Crystal; Space group; Method; E_form [eV/atom]
Pa3O6Cl; R-3m; DFT (PBE); -3.36